DFT results

We ran r²SCAN on the point defect Lu(La) in La1 N4 Ta2 (Cmcm) (sublattice concentration 1/6) and found that its N(E) within ~0.4 eV of E_F is 0.162 states/eV per atom.